Computed values

r2SCAN+rVV10 gives H2S adsorbed on Si-CH3-terminated a-SiO2 (4.1 Si-CH3 nm⁻²) (coverage 0.69 × 10¹⁴ cm⁻², molecular state) (remark: one small patch, and a learned potential made the glass) a shortest non-bonded adsorbate H to surface O distance of 2.45 Å and a largest change in d(S–H) from the free to the adsorbed molecule of 0.004 Å.
HSE06 ΔSCF on r2SCAN geometries gives the O atom (of those within 4 Å) whose 1s level changes most at an O vacancy (charge +2) in a-InGaZnO4 (low density, 4.75 g/cc) (remark: not checked against measurements; a learned potential made the glass; some sites aren't minima in HSE06; some sites include a lasting rearrangement of the glass) an O 1s XPS BE shift variability between sites (1 SD, n = 31) of 0.38 eV.
harmonic transition-state theory on rev-vdW-DF2 predicts that CCC(CH2)CO(ads) → CH2CCC(ads) + CO(ads) on Ru(10-15) (remark: this method missed its lab check on barriers) has a log10 of the rate constant of the forward reaction in s⁻¹ at 200 °C of 4.3, a log10 of the rate constant of the forward reaction in s⁻¹ at 300 °C of 6.0, a log10 of the rate constant of the forward reaction in s⁻¹ at 400 °C of 7.2 and a log10 of the reverse reaction rate per site in s⁻¹ at unit coverages and 300 °C of 1.4.
DD-PBE0 on HSE06 geometries gives Mg(Si) in silicon (charge +1, spin 3/2, about Td symmetry, nucleus: Si with 4 Si at 2.35 to 2.36 Å, 5.93 Å from the atom with the most spin, mean of 12 alike) (remark: the isotropic part lacks core polarization) an A_iso(²⁹Si) of -3.73 MHz and an A_dip(²⁹Si) (A∥ = A_iso + 2A_dip) of -1.63 MHz.
B2GP-PLYP-D3(BJ)//ωB97X-D3(BJ) gives the gas-phase dissociative electron attachment e⁻ + PtBr(CO)2 → PtBr(CO)⁻ + CO (remark: not checked against measurements) a 0 K thermochemical limit for the reaction of -2.68 eV.
r2SCAN+rVV10 gives the reaction aniline → C6H6N* + H* (by C-H scission) on pristine Cu(100) (1.01 nm² supercell) a Bader charge on the reacting Cu atom in the transition state of 0.18 e, a Bader charge on the reacting C atom in the transition state of -0.26 e and a Bader charge on the reacting H atom in the transition state of -0.07 e.
RPBE ΔSCF on r2SCAN+rVV10 geometries gives an O atom (bonded to Ru, and to 3 Mo of the surface; one of 3 alike) of intact adsorbed RuO4 on 0.5 ML O(3-fold hollow)/Mo(110)-(2×1) (θ = 0.89 nm⁻²) (remark: its lab check passed, but had no case like this; partly dissociated, with a bond stretched by over 18%; at best metastable, as a reacted form is lower; a bond of the surface opens) an O 1s core-electron binding energy (CEBE) from E_F on a scale anchored to one measured line of 530.65 eV.
r2SCAN molecular dynamics gives one impact of a neutral 8 eV He atom on bare W(100) (incident along the normal, on a line that passes 1.41 Å from W at the top and 1.74 Å from W at the top, slab at 0 K, depths below the host's highest atom, negative above it) (remark: the total energy wasn't well conserved; one trajectory, not a mean) a kinetic energy of the target slab 90.6 fs into the simulation of 0.22 eV.
harmonic transition-state theory on rev-vdW-DF2 gives SiI3OC(CH3)(CHC(CH3)(O))(ads) → SiI2OC(CH3)(CHC(CH3)(O))(ads) + I(ads) on CoSi2(111) (Si-terminated) (remark: this method missed its lab check on barriers) a log10 of the reverse reaction rate per site in s⁻¹ at unit coverages and 300 °C of -5.0 and a log10 of the reaction probability per gas-surface collision at 300 °C of 0.0.
r2SCAN+rVV10 gives an unsupported (001) nanosheet comprising 6 cationic layers of orthorhombic Pca21-HfO2 (polar axis along c, 3 H2O adsorbed on each surface and 1 H⁺ transferred from the positive to the negative surface per 26 Å² cell) (remark: not checked against measurements) a longitudinal surface stress along the 5.01 Å edge of the surface cell (negative if compressive) of -0.12 N/m, an in-plane surface stress normal to the 5.01 Å lattice vector (positive = tensile) of -1.61 N/m and a surface shear stress magnitude along the 5.01 Å cell vector of 0.48 N/m.
CCSD(T)//PBE0-D3(BJ) gives the gas-phase reaction Mo(NH2)4 → Mo(NH2)3 + NH2 (remark: not checked against measurements) a BDE_298 of 293.2 kJ mol⁻¹.
LAK on r2SCAN geometries predicts that an O atom (bonded to 2 In, 1 Ga and 1 Zn at 1.85 to 2.17 Å) in a-In–Ga–Zn–O with cation ratio In:Ga:Zn = 2:1:1 (pristine structure from quench run 1) (remark: such values missed their lab check; a learned potential made the glass; the sign means little, as η is near 1) has a ¹⁷O quadrupole coupling constant (C_Q) of -1.95 MHz.
ωB97M-V/SMD//B3LYP-D4 with 12 explicit outer waters gives the aqueous half-reaction [CrCl2(H2O)4]⁺ + e⁻ ⇌ [CrCl2(H2O)3] + H2O (remark: the method's mean absolute error on like measurements is 0.19 V) a standard potential E° vs. SHE of -0.35 V.
r2SCAN predicts that a Zn atom (bonded to 4 O at 1.90 to 2.33 Å) in a-In–Ga–Zn–O with cation ratio In:Ga:Zn = 2:1:2 (pristine structure from quench run 4) (remark: such values missed their lab check; a learned potential made the glass) has an electric quadrupole interaction constant C_Q(⁶⁷Zn) of 30.3 MHz and a quadrupolar asymmetry parameter η_Q of 0.30.
B2GP-PLYP-D3(BJ)//ωB97X-D3(BJ) predicts that the gas-phase dissociative ionization e⁻ + MeCH=NH → HCNH⁺ + CH3 + 2 e⁻ (parent molecule: ethanimine) (remark: this method's mean absolute error is over its lab check's limit) has a 0 K thermochemical limit for the reaction of 10.74 eV.